According to optB88-vdW, O-site Cl (ClO) in monoclinic AlLa2SrO (space group P2/m, no. 10) (substituted fraction x = 1/6) (remark: doubtful: it includes the strain energy of another functional's geometry) has a ΔE_sub of 3.89 eV. At the PET-OMat-S (machine-learned potential) level, Ba-site La (LaBa) (site 1 of 2) in hexagonal AlBaGe (space group P63/mmc, no. 194) (substituted fraction x = 1/16) shows a ΔE_sub of -0.27 eV. According to DFT-PBEsol, Cr substituting for Ni in wolframite-type NiMoO4 (space group P2/c) (1 in 4) (remark: not the ground state) has a ΔE_sub of -2.70 eV. According to optB88-vdW, Bi substituting for Sb in Ca2Sb2O7 (space group Fd-3m) (1 in 8) (remark: doubtful: it includes the strain energy of another functional's geometry) has a ΔE_sub of 2.57 eV. According to r2SCAN+D3(BJ), W-site Sc (ScW) (next to 6 Se) in trigonal WTaSSe3 (space group P3m1, no. 156) (substituted fraction x = 1/6) has a ΔE_sub of -1.00 eV. According to DFT-PBEsol, Ag substituting for Ni (site 2 of 2) in MnNi6Sb (space group P-6m2) (1 in 18) (remark: not the ground state) has a ΔE_sub of 1.08 eV. At the DFT-PBEsol level, Ru-site In (InRu) in WC-type ruthenium monoboride (substituted fraction x = 1/18) (remark: doubtful) shows a ΔE_sub of 4.06 eV. According to optB86b-vdW, Zr substituting for La in LaAuS2 (space group Pbcm) (1 in 8) (remark: doubtful: it includes the strain energy of another functional's geometry) has a ΔE_sub of 2.81 eV.